formula & space group & case & functional & remark & result \\
\hline
Mg2Pb3GeSn2Se8 & C2/m & - & PET-OMat-S (machine-learned potential) & - & B_0 50 GPa \\
La8AsTe4S3 & #166 & - & mBEEF & - & density of states within about 0.4 eV of the Fermi energy 0.455 states/eV per atom \\
Pb7S6Se & #148 & S_{Pb}^× (next to 5 S and 1 Se), relative to the pure elements, supercell of 28 atoms & BEEF-vdW & doubtful: it includes the strain energy of another functional's geometry & E_form 2.41 eV \\
Ba2GeSe4 & P21/m & Fe substituting for Ge, 1 in 4 & PET-OMat-S (machine-learned potential) & - & substitutional energy 0.89 eV \\
TlFeS2 (100) surface & #12 & 5.0 Å slab & DFT-r2SCAN & - & density of states within about 0.2 eV of the Fermi energy 0.309 states/eV per atom; spin polarization ratio near the Fermi energy 99.07 %; largest on-site spin moment 2.590 μ_B \\
Ge6C & #12 & Sb_{Ge} (site 5 of 6), site fraction 1/24 & SOGGA & - & density of states within about 0.4 eV of the Fermi energy 0.115 states/eV per atom \\
MoCrPt14 & P4/mmm & - & DFT-r2SCAN & - & density of states within about 0.4 eV of the Fermi energy 1.050 states/eV per atom; spin polarization ratio near the Fermi energy 14.45 %; largest on-site spin moment 3.128 μ_B \\
Co5Cu & #187 & - & DFT-PBEsol & - & atomic volume 10.5 Å³/atom \\
PdSnF6 & R-3m & - & DFT-r2SCAN & - & atomic volume 13.0 Å³/atom \\
Ca3Pd9B2Ge & #147 & Cd_{Ca} (12-fold site), site fraction 1/9 & DFT-PBEsol & - & substitutional energy 1.06 eV \\
Zr8C4O3 & C2/m & neutral H interstitial, 30-atom cell & DFT-HSE06 & - & density of states within about 0.4 eV of the Fermi energy 0.288 states/eV per atom \\
Ti3Ir2CoGa2Al & #38 & - & DFT-PBEsol & - & net magnetic moment μ 0.02 μ_B/atom \\
Ta4Se7S & Pm & - & vdW-DF-cx & doubtful: it includes the strain energy of another functional's geometry & mixing energy relative to TaSe2 and TaS2 in the R3m structure 2.553 meV atom⁻¹ \\
WSe3O12 & #148 & - & EV93 & - & electron effective mass m* 0.57 m0 \\
In4Ga2AsSb5 & P3m1 & Hg substituting for In (site 2 of 4), 1 in 12 & DFT-HSE06 & doubtful: it includes the strain energy of another functional's geometry & substitutional energy 0.76 eV \\
SbTe & P-3m1 & Mo substituting for Sb (site 1 of 3), 1 in 18 & r2SCAN+rVV10 & - & total spin magnetic moment of the cell 2.985 μ_B; largest on-site spin moment 2.325 μ_B \\
CaGa2O4 & Fd-3m & Na substituting for Ca, 1 in 4 & PET-OMat-S (machine-learned potential) & - & substitutional energy 4.26 eV \\
NaLiCaMgBr6 & #146 & - & DFT-PBEsol & - & E_form -1.79 eV/atom \\
Tl2PdHgCl6 (010) surface & #12 & 10.2 Å slab & DFT-PBEsol & - & IP 6.29 eV \\
ZnSiO3 & R3m & N substituting for O (site 1 of 3), 16.7% N & PBE0 & - & calculated largest energy gap near the Fermi level 2.378 eV; calculated E_gap (HOMO-LUMO) 2.378 eV; total spin magnetic moment of the cell 1 μ_B; largest on-site spin moment 0.581 μ_B \\
La5IrGa2 & Pbam & - & r2SCAN+D3(BJ) & - & density of states within about 0.4 eV of the Fermi energy 0.967 states/eV per atom \\
FeNi3B2 & #5 & - & MACE-MPA-0 (machine-learned potential) & - & B_0 237 GPa \\
Rb2Li2ZrTe4 & C2 & neutral Rb vacancy, 36-atom cell, from the pure elements & DFT-HSE06 & doubtful: it includes the strain energy of another functional's geometry & E_form 3.27 eV \\
K2Al2SeS3 & #1 & - & PET-OMat-S (machine-learned potential) & - & atomic volume 28.9 Å³/atom \\
BaCaAg2As2 & P-3m1 & Zn substituting for Ag, 25% Zn & PBEsol+D3(BJ) & - & calculated E_gap (HOMO-LUMO) 0.000 eV \\
HfAuIn & #187 & Ag_{Au}, site fraction 1/12 & OFR2 & doubtful & density of states within about 0.4 eV of the Fermi energy 0.484 states/eV per atom \\
CaCuAs (10-10) surface & #189 & 11.7 Å slab & DFT-HSE06 & - & conduction band minimum below the vacuum level 2.17 eV \\
LaCoC2 (010) surface & #38 & 11.3 Å slab & DFT-PBEsol & - & surface energy σ 1.96 J m⁻² \\
PdAu3Cu2In3 & #189 & Cu_{i}^×, supercell size: 27 atoms & DFT-r2SCAN & - & maximum host-atom displacement Δr_max 0.759 Å \\
Be2Hf & P6/mmm & (11-20) surface, 9.4 Å film & DFT-r2SCAN & - & E_vac − E_F 4.31 eV \\
MgZn3Sn2O8 & Imm2 & Cu substituting for Zn (6-fold site), 1 in 6 & DFT-HSE06 & - & calculated largest energy gap near the Fermi level 2.886 eV; calculated E_gap (HOMO-LUMO) 2.886 eV; total spin magnetic moment of the cell 1 μ_B; largest on-site spin moment 0.767 μ_B \\
InSnCrF6 & #143 & nanosheet, 1L nanosheet & r2SCAN+rVV10 & doubtful & E_form -2.50 eV/atom \\